Computed values

r²SCAN+rVV10 gives tetragonal (P42/nmc) ZrO2 with Gd on 3.12% of the cation sites and Nb on 3.12% of the cation sites (stress-free, one quasi-random Zr30GdNbO64 cell) (remark: this method missed its lab check) an energy relative to the polar orthorhombic Pca2_1 phase of 19.5 meV per formula unit. LDA predicts that antipolar orthorhombic (Pbca) ZrO2 with Ge on 6.25% of the cation sites and uncompensated vacancies on 3.12% of the O sites (stress-free, one quasi-random Zr30Ge2O62 cell) (remark: not checked against measurements) has an energy relative to the polar orthorhombic Pca2_1 phase of -7.9 meV per formula unit. HSE06 on r²SCAN+rVV10 geometries predicts that monoclinic HfO2 of space group P21/c doped with Al (6.25% of cation sites) and Y (6.25% of cation sites), compensated by vacancies on 3.12% of O sites (fully relaxed, single Hf28Al2Y2O62 SQS) (remark: not checked against measurements; the polar phase is strongly distorted) has an energy relative to the polar orthorhombic Pca2_1 phase of -59.1 meV per formula unit. r²SCAN predicts that P21/c Hf0.5Zr0.5O2 with 6.25% of the cations replaced by La, charge-balanced by O vacancies at 1.56% site concentration (fully relaxed, single Hf15Zr15La2O63 SQS) (remark: not checked against measurements) has an energy relative to the polar orthorhombic Pca2_1 phase of -26.1 meV per formula unit.